Crystal; Space group; Case; Theory; Closest V···V contact [angstrom]; d_min(V–Ru) [angstrom]; Closest Ru···Ru contact [angstrom]
Ru; P63/mmc; randomly placed V atoms on Ru sites, 3.1 per 100 lattice sites; DFT (PBEsol); 2.69; 2.57; 2.59